First-principles data

Ho deposited on BeTe(110) by r2SCAN with HSE06 band edges (remark: this method failed a lab check: a barrier's change between two contacts on one III–V crystal; this method failed a lab check: a barrier's change between two nitrides or other such compounds on Si or Ge; 4f levels left out) => n-type Schottky barrier 0.87 eV, p-type Schottky barrier 1.54 eV
amorphous HfO₂ covered by Zr₃Ba by r²SCAN (remark: a learned potential made the glass; this method failed a lab check: effective work function on HfO₂) => effective work function 3.334 eV